Calculated properties

We ran r2SCAN+rVV10 on a (110) film of LaAlGe (about 8 Å thick) and found that its mean density of states in a window of roughly ±0.2 eV centred on EF is 0.468 states/eV per atom. We ran TM on monoclinic S6 Ta1 Zr2 (C2/m, monoclinic) and found that its mean density of states in a window of roughly ±0.2 eV centred on EF is 0.340 states/eV per atom. When hexagonal Ag1 Ge2 La2 Pd1(112̄0) surface (P6̄m2, hexagonal) (t_film = 4.4 Å) is calculated with HSE06, the mean density of states in a window of roughly ±0.2 eV centred on EF is 0.740 states/eV per atom. We ran r2SCAN on tetragonal C1 Mn2 Sc2 Si2(100) surface (I4/mmm, tetragonal) (t_film = 3.8 Å) and found that its mean density of states in a window of roughly ±0.2 eV centred on EF is 0.484 states/eV per atom, its near-EF spin polarization is 11.63 % and its largest on-site spin moment is 3.880 μ_B. We ran r2SCAN on the (10-10) surface of ZrPd2Sb (P63/mmc) (3.8 Å film) and found that its mean density of states in a window of roughly ±0.2 eV centred on EF is 0.699 states/eV per atom. When trigonal C1 Mg2 N1 Ti4(112̄0) surface (P3̄m1, trigonal) (t_film = 6.1 Å) is calculated with PBEsol, the mean density of states in a window of roughly ±0.2 eV centred on EF is 0.989 states/eV per atom. When tetragonal Cu1 Ti1 Zr2 (P4/mmm, tetragonal) is calculated with MS-PBEl, the mean density of states in a window of roughly ±0.2 eV centred on EF is 0.760 states/eV per atom and the average band velocity magnitude at EF is 2.851 10⁵ m/s. When a (10-10) film of Hf6AgSb2 (about 13 Å thick (on the ordered crystal's own axes)) is calculated with PBEsol, the mean density of states in a window of roughly ±0.2 eV centred on EF is 0.938 states/eV per atom. We ran r2SCAN on the (010) surface of Hf2ZrTiN4 (C2/m) (4.7 Å film) and found that its mean density of states in a window of roughly ±0.2 eV centred on EF is 0.665 states/eV per atom. When tetragonal Hf1 Pt7(100) surface (I4/mmm, tetragonal) (t_film = 7.9 Å) is calculated with PBEsol, the mean density of states in a window of roughly ±0.2 eV centred on EF is 0.981 states/eV per atom. We ran PBEsol on a (001)-oriented film of F3 Ir2 O2 (thickness ≈ 11 Å, indices referred to the ordered cell, Br substituted for the outermost F) (remark: doubtful: the cells may be in different spin or electronic states, so their differences needn't come from the stated change) and found that its mean density of states in a window of roughly ±0.2 eV centred on EF is 0.474 states/eV per atom. When rhombohedral Ni1 Si1 Ta1(101̄1) surface (R3̄m, rhombohedral) (t_film = 13.2 Å) is calculated with HSEsol, the mean density of states in a window of roughly ±0.2 eV centred on EF is 0.504 states/eV per atom. When the (100) surface of TiMoCu (P4/nmm) (6.2 Å film) is calculated with HSE06, the mean density of states in a window of roughly ±0.2 eV centred on EF is 0.647 states/eV per atom. We ran r2SCAN on tetragonal Al1 Mg4 Pd1(100) surface (I422, tetragonal) (t_film = 13.4 Å) and found that its mean density of states in a window of roughly ±0.2 eV centred on EF is 0.409 states/eV per atom. When monoclinic Nb4 S2 Se2 Ta1 (C2/m, monoclinic) is calculated with r2SCAN, the mean density of states in a window of roughly ±0.2 eV centred on EF is 0.474 states/eV per atom. We ran mBEEF on rhombohedral Se1 Si1 Y2(112̄0) surface (R3̄m, rhombohedral) (t_film = 10.1 Å) and found that its mean density of states in a window of roughly ±0.2 eV centred on EF is 0.485 states/eV per atom.